First-principles data

[r2SCAN] baddeleyite-type TiO2 [P21/c]: calculated widest gap near the Fermi level = 2.659 eV, calculated gap between filled and empty levels = 2.659 eV [experimental value: TiO2 (tetragonal): band gap = 3.1 eV]
[AM05] ZrGe [P6₃/mmc, hexagonal]: density of states within about 0.2 eV of the Fermi level = 0.362 states/eV per atom, mean Fermi velocity = 4.389 10⁵ m/s
[LDA] Ta2TeS3, sheet (remark: doubtful: it includes the strain energy of another functional's geometry): energy of mixing from TaS2 and TaTe2 as such sheets = -17.38 meV/atom
[PW91] MgCd2Zn3O6 [P3m1], neutral Cd vacancy (site 2 of 2), 36-atom cell, from the pure elements (remark: doubtful: it includes the strain energy of another functional's geometry): defect formation energy = 4.60 eV
[PBE+D3] stishovite (SiO₂), (110) face, 6.0 Å thick film: electron affinity = 4.11 eV [experimental value: SiO2 (phase not stated): electron affinity = 0.9 eV]
[PBE] ordered Ge₁.₅SnSi₀.₅N₄ [Pm, monoclinic]: density = 5.176 g/cm³, mean distance to the nearest neighbour = 1.851 Å, lattice constant a = 8.220 Å, lattice constant b = 3.192 Å, lattice constant c = 8.243 Å, β of the conventional cell = 117.9 °
[HSEsol] B-Ta₂O₅(001) surface, 13.4 Å thick film: calculated band gap = 4.19 eV [experimental value: bulk Ta2O5 (phase not stated): band gap = 4.0 eV (approximate)]
[PBE] ordered Cs₂Sb₁.₅As₀.₅P [Cm, monoclinic]: energy of formation = -0.40 eV per atom